Compound  Space group  System  Method  Remark  Result
rutile SnO2  P42/mnm  +2% biaxial strain in the (110) plane, other dimensions held  SevenNet-0 (machine-learned potential)  -  strain-induced change in total energy 13.86 meV/atom; ⟨σ∥⟩ (tension positive) 8.395 GPa
cubic BaZrO3  Pm-3m, #221  (001) plane strained biaxially by +0.75%  rigid-ion Morse (force field)  -  strain-induced change in total energy 2.120 meV/atom; ⟨σ∥⟩ (tension positive) 3.005 GPa
C14 HfAl2  P63/mmc  +1.6% biaxial strain in the (0001) plane, other dimensions held  PET-MAD-S 1.6 (machine-learned potential)  -  strain-induced change in total energy 7.655 meV/atom; ⟨σ∥⟩ (tension positive) 4.346 GPa
PtAgCu2  R-3m  -0.8% uniaxial strain along [0001]  PET-OMAD-S (machine-learned potential)  -  strain-induced change in total energy 0.555 meV/atom; σ_uniaxial (tensile > 0) -1.589 GPa
Li2 O7 W2  P-1, #2  (001) plane strained biaxially by -2%  DFT-r2SCAN  -  strain-induced change in total energy 4.369 meV/atom; ⟨σ∥⟩ (tension positive) -2.425 GPa
C2 Si1 Ti1  Cm, #8  (001) plane strained biaxially by -1.2%  PET-OMat-S (machine-learned potential)  -  strain-induced change in total energy 3.432 meV/atom; ⟨σ∥⟩ (tension positive) -3.904 GPa
V2 W3  C2/m, #12  uniaxial [001] strain of +2.4%  PET-MAD-S 1.6 (machine-learned potential)  -  strain-induced change in total energy 6.858 meV/atom; σ_uniaxial (tensile > 0) 5.956 GPa
Ge1 O4 Zn3  R3m, #160  (0001) plane strained biaxially by +1.5%  vdW-DF2  -  strain-induced change in total energy 3.946 meV/atom; ⟨σ∥⟩ (tension positive) 2.865 GPa
ordered CdSe0.25Te0.75  Pmm2, #25  -4.5% (100) biaxial strain, out-of-plane dimension fixed  DFT-r2SCAN  doubtful  strain-induced change in total energy 47.75 meV/atom
alpha-Bi2Se3  -  (0001) plane strained biaxially by +1%  DFT (LDA)  -  strain-induced change in total energy 1.554 meV/atom; ⟨σ∥⟩ (tension positive) 0.905 GPa
Co1 Fe7  Im-3m, #229  uniaxial [110] strain of -3%  MACE-MPA-0 (machine-learned potential)  -  strain-induced change in total energy 8.948 meV/atom; σ_uniaxial (tensile > 0) -7.808 GPa
C6 Cr3 Nb1 Ta2  Pmmm, #47  uniaxial [010] strain of +1.5%  PET-OMat-S (machine-learned potential)  -  strain-induced change in total energy 3.359 meV/atom; σ_uniaxial (tensile > 0) 6.625 GPa
TaNbP2  Pc  -1.5% biaxial strain in the (001) plane  SevenNet-0 (machine-learned potential)  -  strain-induced change in total energy 7.519 meV/atom; ⟨σ∥⟩ (tension positive) -4.965 GPa
HfZrNbN3  P-3m1  -3% biaxial strain in the (0001) plane  PET-OMat-S (machine-learned potential)  -  strain-induced change in total energy 22.77 meV/atom; ⟨σ∥⟩ (tension positive) -10.92 GPa
Ge1 Sn2 Te3  P-3m1, #164  (11-20) plane strained biaxially by -2%  DFT-PBEsol  doubtful  strain-induced change in total energy 6.925 meV/atom
Ni1 P1 Zr2  P2_1/m, #11  +2.4% (001) biaxial strain, out-of-plane dimension fixed  MACE-MPA-0 (machine-learned potential)  -  strain-induced change in total energy 19.46 meV/atom; ⟨σ∥⟩ (tension positive) 7.391 GPa